Simulation summary

- NaLiCu2S2 (Pmc2_1): DFT (r2SCAN) magnetization M 0.0 μB per atom
- Ti3VNi4Sn4 (P-43m): DFT (r2SCAN) ΔHf -0.5 eV/atom
- Rh3TiTe6 (P-31c): DFT (r2SCAN) ΔHf -0.6 eV/atom
- PWO (I4_1/amd): r2SCAN+rVV10 ρ_calc 7.38 g/cm^3, E_compound − E_competing phases 73 meV/atom, cohesive energy per atom 5.85 eV/atom; vs experiment: PbWO4 (I41/a): density 8.46 g/cm³ (given as specific gravity)